AlInPt (P4/nmm, tetragonal), ε = +2.25% along [100], all other strain components zero; DFT-LDA; density of states within about 0.2 eV of the Fermi level: 0.396 states/eV per atom
CSbTi₂ (P6₃/mmc, hexagonal); SCAN; density of states within about 0.2 eV of the Fermi level: 0.640 states/eV per atom
GaNiTa (P-62m, hexagonal); WC; density of states within about 0.2 eV of the Fermi level: 0.480 states/eV per atom
InNi₂Pd (P4/mmm, tetragonal), +2% biaxial strain parallel to (001), zero out-of-plane strain; r2SCAN meta-GGA; density of states within about 0.2 eV of the Fermi level: 0.761 states/eV per atom; mean Fermi velocity: 2.890 10⁵ m/s; spin polarisation near the Fermi level: -66.66 %; largest spin moment on one atom: 0.449 μB; energy relative to the unstrained cell: 11.71 meV/atom; mean in-plane stress, positive in tension: 6.558 GPa
Mo₃Ti₄ (Cm, monoclinic), P = 10 GPa; r2SCAN meta-GGA; density of states within about 0.2 eV of the Fermi level: 1.048 states/eV per atom
TiGa7 (Fm-3m), -1% biaxial strain in the (001) plane; r2SCAN meta-GGA; density of states within about 0.2 eV of the Fermi level: 0.496 states/eV per atom; energy relative to the unstrained cell: 1.144 meV/atom; mean in-plane stress, positive in tension: -0.997 GPa
Al₅Y₄Zn (Amm2, orthorhombic), +0.5% [100] uniaxial strain; r²SCAN+SOC; density of states within about 0.2 eV of the Fermi level: 0.721 states/eV per atom
S₆TaW₂ (Cm, monoclinic); vdW-DF (remark: doubtful: the average over energy may be far from the value at the Fermi level itself, and can even change the other way); density of states within about 0.2 eV of the Fermi level: 0.301 states/eV per atom
MoCo4Al5 (P4/mmm), +2.4% biaxial strain in the (001) plane, other dimensions held; WC; density of states within about 0.2 eV of the Fermi level: 0.715 states/eV per atom
Pb2Ti2O5 (Pmmm); mBEEF; density of states within about 0.2 eV of the Fermi level: 0.295 states/eV per atom
TaPd (P4/nmm); HSEsol; density of states within about 0.2 eV of the Fermi level: 0.355 states/eV per atom; mean Fermi velocity: 6.709 10⁵ m/s
Ba2PtFeZn6 (Fm-3m), at 8 GPa; DFT-LDA; density of states within about 0.2 eV of the Fermi level: 0.493 states/eV per atom
GeTaV (Imma, orthorhombic), ε = -2.4% along [100], all other strain components zero; r2SCAN meta-GGA; density of states within about 0.2 eV of the Fermi level: 0.642 states/eV per atom; uniaxial stress, positive in tension: -8.188 GPa
La₄SbSnTe₂ (P2/m, monoclinic), fixed La₄SnAsTe₂ cell; DFT-LDA; density of states within about 0.2 eV of the Fermi level: 0.322 states/eV per atom
AgCaGe (P6₃/mmc, hexagonal); BEEF-vdW; density of states within about 0.2 eV of the Fermi level: 0.509 states/eV per atom
CoMo₅Pd₃Pt (Pmm2, orthorhombic); HSE06 hybrid DFT; density of states within about 0.2 eV of the Fermi level: 0.556 states/eV per atom; spin polarisation near the Fermi level: 5.88 %; largest spin moment on one atom: 1.974 μB
PdPtV₆ (Pm-3, cubic), fixed Ta₆PdPt cell; revTPSS; density of states within about 0.2 eV of the Fermi level: 1.780 states/eV per atom
AuMn₂PdSb₂ (P-4m2, tetragonal); DFT (PBEsol); density of states within about 0.2 eV of the Fermi level: 0.227 states/eV per atom; spin polarisation near the Fermi level: 45.81 %; largest spin moment on one atom: 3.955 μB
FePt3Cd2 (P4/mmm), on the lattice of FePt3Zn2; HSE06 hybrid DFT; density of states within about 0.2 eV of the Fermi level: 0.334 states/eV per atom; spin polarisation near the Fermi level: -35.86 %; largest spin moment on one atom: 3.603 μB
V4Pd (Fmmm); HSE06 hybrid DFT; density of states within about 0.2 eV of the Fermi level: 0.724 states/eV per atom
NbNi₄ (I4/m, tetragonal); DFT (PBEsol); density of states within about 0.2 eV of the Fermi level: 1.180 states/eV per atom; shear modulus (Hill average): 81.53 GPa; Young's modulus (Hill average): 218.8 GPa; elastic constant C11: 318.7 GPa; elastic constant C12: 175.5 GPa; elastic constant C13: 197.4 GPa
S₂Ta (R-3m, rhombohedral), -1% [11-20] uniaxial strain; HSE06+D3(BJ); density of states within about 0.2 eV of the Fermi level: 0.379 states/eV per atom; mean Fermi velocity: 6.820 10⁵ m/s
PbTi₅ (Cmmm, orthorhombic); r²SCAN+SOC; density of states within about 0.2 eV of the Fermi level: 1.128 states/eV per atom
Al₄IrRh₃ (P4/mmm, tetragonal), P = 5 GPa; DFT (PBEsol); density of states within about 0.2 eV of the Fermi level: 0.278 states/eV per atom